Calculations on the band of the skeletal bend at CH bonded to two C and Hf (mixed with the bend of CH bonded to two C and Hf; skeletal bend at Hf bonded to five C and three O; the higher in wavenumber of 2 such; 2 modes per cell) at the reacting site after the step O-Hf(C5H5)(NMe2)(OH)* + H2O → O-Hf(C5H5)(OH)2* + HNMe2 (earlier: HfCp(NMe2)3 binds at O-H and loses NMe2 as HNMe2, then H2O replaces the grafted group's NMe2 with OH, releasing HNMe2) on SiO$_{2}$(101) (α-cristobalite, 4.9 single silanols/nm²) (1.6 nm² per periodic cell) with DFT (PBEsol) (remark: such values missed their lab check in r2SCAN+rVV10; the product may have lower forms) yield a harmonic wavenumber (intensity-weighted mean) of 830 cm-1.
Calculations on the band of the symmetric N-C stretch of CH3 bonded to N (mixed with the rock of CH3 bonded to N; Si-N stretch of N bonded to two C and Si; one mode per cell) at the reacting site after the step SiMe3(NMe2) → SiMe3* + NMe2* on adsorbate-free β-Si$_{3}$N$_{4}$(0001) surface (1.5 nm² per periodic cell) with DFT (PBEsol) (remark: such values missed their lab check in r2SCAN+rVV10; the product may have lower forms) yield a harmonic wavenumber of 996 cm-1.
With r²SCAN+rVV10, we obtain for the band of the Ga-O stretch of OH bonded to Ga (one mode per cell) at the reacting site before the step O-H* + O-SiMe2(NMe2)* → (O)2SiMe2* + HNMe2 (earlier: SiMe2(NMe2)2 binds at O-H and loses NMe2 as HNMe2) on a-InGaZnO$_{4}$ surface at a coverage of 6.9 OH/nm² (1.2 nm² per periodic cell) (remark: such values missed their lab check in r2SCAN+rVV10; one small patch, and a learned potential made the glass) a harmonic wavenumber of 620 cm-1.
Calculations on the band of the Sn-H stretch of SnH bonded to three Si (one mode per cell) at the reacting site after the step AsH3(g) → AsH2* + H* (at the two atoms of one dimer (bare Si and bare Sn)) on clean Si(001)-2×1 (2.4 nm² cell) with rev-vdW-DF2 (remark: the product may have lower forms) yield a harmonic wavenumber of 1783 cm-1.